DFT results

Crystal & Space group & System & Functional & Remark & Result \\
\hline
chromium dinitride (CrN2) & P6_3/mmc & neutral O_i, 54-atom simulation cell & PBEsol+DMFT & - & maximum PM-phase persistent d-shell moment 0.084 Bohr magnetons; largest instantaneous d-shell magnetic moment 1.837 Bohr magnetons \\
Zr3Co2PdAl3 & P-62m & - & GGA-PBEsol & - & lowest zone-center optical phonon frequency (negative if imaginary) 125.6 cm^-1 \\
BaSr2Cu & R-3m & (11-20) surface plane, 4.3 Å thin film & GGA-PBEsol & - & work function Φ 2.57 eV \\
VPd & P4/nmm & (001) surface plane, 5.9 Å thin film & r2SCAN+D3(BJ)+SOC & doubtful & electronic density of states near the Fermi level (within about 0.2 eV) 1.332 states/eV per atom \\
K4CuAgSbBi & Cm & - & PET-OMAD-S (machine-learned potential) & - & atomic volume 33.0 Å^3/atom \\
TlIn4I5 & Immm & (100) surface, 9.6 Å film & HSE & - & electron affinity 2.65 eV \\
LaIr2Al2 & P4/nmm & (100) surface plane, 8.5 Å thin film & r²SCAN & - & electronic density of states near the Fermi level (within about 0.2 eV) 0.574 states/eV per atom \\
In2Ga2As3Sb & Pmm2 & Zn_Ga (next to 4 As), 1/8 substitution & WC & doubtful: it includes the strain energy of another functional's geometry & substitution energy 0.38 eV \\
MgZn3STe3 & Amm2 & Se_S, 1/4 substitution & HSE & - & computed width of the largest electronic gap close to EF 1.472 eV; computed energy gap between occupied and unoccupied states 1.472 eV \\
Mg2Cd2S2TeSe & Pm & - & LDA & doubtful: it includes the strain energy of another functional's geometry & formation energy -0.88 eV per atom \\
θ-CuGa2 & - & - & GGA-PBEsol & - & electronic density of states near the Fermi level (within about 0.2 eV) 0.249 states/eV per atom; average band velocity magnitude at EF 11.33 10⁵ m/s \\
Li2CaAg2P2 & R-3m & (10-11) surface plane, 3.6 Å thin film & r²SCAN & - & VBM depth below vacuum 3.04 eV \\
Ti6PtSn & Pm-3 & Au_Pt, 1/4 substitution & r2SCAN+SOC & - & substitution energy 0.93 eV \\
Fe2Pt2Ni3 & I4/mmm & Zn_Pt, 1/10 substitution & PBEsol+DMFT & - & maximum PM-phase persistent d-shell moment 2.336 Bohr magnetons; largest instantaneous d-shell magnetic moment 2.678 Bohr magnetons \\
WCuAl & P3_112 & (0001) surface plane, 8.5 Å thin film & r2SCAN+SOC & doubtful: it includes the strain energy of another functional's geometry & surface energy σ 1.80 J/m^2 \\
HfZrSe2H4 & Pm & - & RPA@r2SCAN & - & mixing energy relative to HfSeH2 and ZrSeH2 in the R3m structure 2.245 meV per atom \\
Ba2IrO4 & I4/mmm & Fe_Ir, 1/5 substitution & LDA & doubtful: it includes the strain energy of another functional's geometry & substitution energy -1.83 eV \\
Ta4CdC2As & Amm2 & - & GGA-PBEsol & doubtful: it relaxed to a cell whose proportions differ from the given one's by over 8% & electronic density of states near the Fermi level (within about 0.4 eV) 0.342 states/eV per atom \\
IrIn6 & P4/mmm & Ag_Ir, 1/4 substitution & r2SCAN+rVV10 & - & electronic density of states near the Fermi level (within about 0.4 eV) 0.445 states/eV per atom \\
Ta5Nb4Pt & P4/mmm & (101) surface, 9.6 Å film & HSE & - & electronic density of states near the Fermi level (within about 0.2 eV) 0.722 states/eV per atom \\
Ni6AgS8 & R-3 & neutral S_i, 30-atom simulation cell, with respect to the elemental phases & SOGGA & doubtful: it includes the strain energy of another functional's geometry & E_f 0.79 eV \\
PdFeOTe & P4/nmm & - & LDA & doubtful: it includes the strain energy of another functional's geometry & formation energy -0.64 eV per atom \\
Au3Al3SeS5 & Cm & - & PBEsol+D3(BJ) & - & formation energy -0.75 eV per atom \\
Pd5Zn4Al & P4/mmm & - & r2SCAN+SOC & - & electronic density of states near the Fermi level (within about 0.2 eV) 0.377 states/eV per atom \\